DFT results

Compound; Symmetry; System; Method; Remark; Result
YGe₂TaO₈; I4̄m2; -; DFT (r2SCAN); -; "lattice constant a 6.773 Å; lattice constant c 6.226 Å"
Pt6AuSn; P4/mmm; Cu substituting for Au, 1 in 4; DFT (PBEsol); -; density of states within about 0.4 eV of the Fermi level 0.879 states/eV per atom
Hf₃NbAl₈; R3m; neutral Nb_Al (site 2 of 4), 48-atom cell; SG4; -; density of states within about 0.4 eV of the Fermi level 0.435 states/eV per atom
La₃Fe₂B₂N₃; I4/mmm; (100) slab, 3.6 Å film; PBEsol+SOC; doubtful: it includes the strain energy of another functional's geometry; surface energy 1.51 J/m²
InMnGaF6; P312; neutral F interstitial, 27-atom cell; OFR2; -; "net spin moment of the cell 14 μB; largest spin moment on one atom 4.381 μB"
BaSnNb₂O₈; C2/m; (100) slab, 9.0 Å film; hybrid DFT (HSE06); -; theoretical band gap 2.85 eV
lakargiite (CaZrO₃); -; Au_Zr, 1 in 8; hybrid DFT (HSE06); -; "lattice constant a 5.774 Å; lattice constant b 7.956 Å; lattice constant c 5.567 Å; mean distance from the doped site to its 6 nearest neighbours 2.086 Å; change in volume per atom -0.463 %"
TiRuIrAl; F4̄3m; (110) slab, 12.8 Å film; TASK; -; work function 4.22 eV
HfZr₄Ag; P4/mmm; neutral V_Hf, 24-atom cell; r²SCAN+rVV10+SOC; -; density of states within about 0.4 eV of the Fermi level 1.053 states/eV per atom
Ni₄S; -; thin film exposing the (001) face, about 10 Å thick; DFT (PBEsol); -; work function 4.58 eV
Ta₂VO₆; P3̄1m; (112̄0) slab, 5.2 Å film; DFT (r2SCAN); -; largest spin moment on one atom 1.988 μB
CaPd₂GeSi; P4/nmm; neutral V_Pd (5-fold site), 30-atom cell; optB88-vdW; -; density of states within about 0.4 eV of the Fermi level 0.480 states/eV per atom
In₂GeSTe₂; P3m1; neutral V_In (next to 3 S and 3 Te), 24-atom cell, from the pure elements; DFT (r2SCAN); -; formation energy 0.22 eV
Lu2MoO6; I-42m; -; PET-MAD-S 1.6 (machine-learned potential); -; bulk modulus 134 GPa
Cr3GaN; R-3m; -; DFT (r2SCAN); -; density of states within about 0.4 eV of the Fermi level 0.910 states/eV per atom
Cd3ZnTe2Se2; C2; -; PET-OMat-S (machine-learned potential); -; "transverse speed of sound in a polycrystal 1.746 km/s; elastic Debye temperature 184.9 K"
PtSi; -; thin film exposing the (101) face, about 8 Å thick, with Ni for the outermost Pt; BEEF-vdW; -; work function 4.75 eV
Ag₂MoBr₆; -; neutral V_Ag in a sheet, 36-atom cell; DFT (r2SCAN); -; "height between the outermost atoms 3.123 Å; mean outward shift of the defect site's first shell of neighbours -0.001 Å; largest shift of a host atom 0.100 Å"
RhPt₂Ni₂Al₅; -; thin film exposing the (110) face, about 8 Å thick (on the ordered crystal's own axes), with Ag for the outermost Pt; hybrid DFT (HSE06); -; theoretical band gap 0.00 eV
Sr2HfTiO6; C2/m; V substituting for Ti, 1 in 4; r²SCAN+rVV10; -; "net spin moment of the cell 1 μB; largest spin moment on one atom 0.822 μB"
Mg₂LaSnGe; I4mm; -; DFT (r2SCAN); -; "density of states within about 0.2 eV of the Fermi level 0.446 states/eV per atom; shear modulus (Hill average) 26.35 GPa; Young's modulus (Hill average) 68.67 GPa; elastic constant C11 106.4 GPa; elastic constant C12 31.50 GPa; elastic constant C13 39.65 GPa"
Sc₅CoAg₄; P4/mmm; (110) slab, 9.2 Å film; DFT (LDA); doubtful: it includes the strain energy of another functional's geometry; surface energy 1.50 J/m²
Sc₄SnC₂Se; P6̄m2; neutral Sn_Se, 32-atom cell, from the pure elements; DFT (PBEsol); -; formation energy 3.51 eV
CsRbAgP; Ama2; -; DFT (PBEsol); -; "transverse speed of sound in a polycrystal 1.335 km/s; elastic Debye temperature 140.4 K"